Simulation summary

formula  symmetry  theory  cell volume per atom [Å³/atom]
KAcTe2 (potassium actinium telluride)  R-3m  r2SCAN+rVV10  40.8